First-principles data

When interstitial H in amorphous InGaZnO4 (cooled at 3 K/ps) (168-atom sample no. 3) is calculated with r²SCAN (remark: a learned potential made the glass; the activation energy is too high, to judge by measurements), the long-range diffusion barrier relative to the most stable site, q = +1 is 1.12 eV.